PbHfSiO₅ (C2/c, #15), (100) in-plane biaxial strain of -0.75% by r²SCAN -> harmonic mean of the directional hole effective masses 1.151 m_e, strain energy 1.789 meV per atom, avg. in-plane stress (+ = tension) -2.525 GPa
MgAg₂SiTe₄ (I4̄2m, #121), -1.5% uniaxial deformation along [110] by GGA-PBEsol -> harmonic mean of the directional hole effective masses 0.200 m_e, strain energy 0.878 meV per atom, uniaxial normal stress (compression negative) -0.608 GPa
Li₂Al₂SiS₆ (Cc, #9) by r²SCAN (remark: doubtful) -> harmonic mean of the directional hole effective masses 0.981 m_e
Cd2Ti2SnO8 (C2/m) by r²SCAN -> harmonic mean of the directional hole effective masses 1.433 m_e